Simulation summary

## Y₅AgS₈ (I4̄, No. 82)
DFT-HSE06 results
theoretical least direct gap: 2.92 eV
theoretical band gap with spin-orbit coupling: 2.55 eV

## Na2Ti2As2O (I4/mmm)
DFT-HSE06 results
theoretical least direct gap: 0.49 eV

## TlSr₂AcS₄ (P2/m, No. 10)
DFT-HSE06 results
theoretical least direct gap: 2.25 eV
theoretical band gap with spin-orbit coupling: 1.54 eV
theoretical least direct gap with spin-orbit coupling: 2.25 eV

## NaCeTi₂O₆ (R32, No. 155)
DFT-HSE06 results
theoretical least direct gap: 2.08 eV

## Rb₂TlAlSb₂ (Ibam, No. 72)
DFT-HSE06 results
theoretical least direct gap: 0.87 eV
theoretical band gap with spin-orbit coupling: 0.29 eV
theoretical least direct gap with spin-orbit coupling: 0.78 eV

## Cs₂Cu₂F₇ (C2/m, No. 12)
DFT-HSE06 results
theoretical least direct gap: 1.13 eV

## C4H2O4Pb (P21/c)
DFT-HSE06 results
theoretical least direct gap: 4.41 eV
theoretical band gap with spin-orbit coupling: 4.30 eV
theoretical least direct gap with spin-orbit coupling: 4.30 eV

## FrCl₄ (P1, No. 1)
DFT-HSE06 results
theoretical least direct gap: 3.03 eV
theoretical band gap with spin-orbit coupling: 3.03 eV
theoretical least direct gap with spin-orbit coupling: 3.03 eV

## Rb2MnMoN4 (C2)
DFT-HSE06 results
theoretical least direct gap: 0.95 eV

## manganese trifluoride (P1̄, No. 2)
DFT-HSE06 results
theoretical least direct gap: 2.28 eV

## Zn2InTaN4 (Pmn21)
GW (G0W0 from r2SCAN) results
theoretical least direct gap: 3.17 eV
quasiparticle weight at valence top: 0.77
quasiparticle weight at conduction bottom: 0.81
theoretical band gap with spin-orbit coupling: 2.95 eV
theoretical least direct gap with spin-orbit coupling: 3.17 eV

## Ag₂GeF₇ (C2/c, No. 15)
DFT-HSE06 results
theoretical least direct gap: 1.45 eV

## C₈H₂₀N₆S₂ (Cc, No. 9)
DFT-HSE06 results
theoretical least direct gap: 4.72 eV
theoretical band gap with spin-orbit coupling: 4.70 eV

## C22H28N2O6 (P-1)
r2SCAN+rVV10 results
theoretical least direct gap: 2.35 eV

## La2ThS5 (Pnma)
DFT-HSE06 results
theoretical least direct gap: 2.26 eV
theoretical band gap with spin-orbit coupling: 2.21 eV
theoretical least direct gap with spin-orbit coupling: 2.21 eV

## Ga2TeSe2 (Cc)
r2SCAN+rVV10 results
theoretical least direct gap: 0.76 eV
theoretical band gap with spin-orbit coupling: 0.70 eV

## slaked lime-II
DFT-r2SCAN results
theoretical least direct gap: 5.17 eV

## Ba2SrRe2O9 (R-3m)
DFT-HSE06 results
theoretical least direct gap: 0.74 eV

## NdCu3Fe4O12 (Im-3)
DFT-HSE06 results
remark: 4f levels left out
theoretical least direct gap: 2.11 eV

## TlSrPuBr6 (P-31c)
DFT-HSE06 results
theoretical least direct gap: 3.40 eV

## BaBr₄ (P1̄, No. 2)
DFT-HSE06 results
theoretical least direct gap: 3.01 eV
theoretical band gap with spin-orbit coupling: 2.92 eV

## TlNpWO₆ (Cm, No. 8)
r2SCAN+U results
theoretical least direct gap: 0.86 eV
theoretical band gap with spin-orbit coupling: 0.65 eV

## AgCuBr₂ (Cm, No. 8)
DFT-HSE06 results
theoretical least direct gap: 2.56 eV
theoretical band gap with spin-orbit coupling: 2.39 eV

## Ba₂NpSe₄ (Pbam, No. 55)
DFT-HSE06 results
theoretical least direct gap: 2.06 eV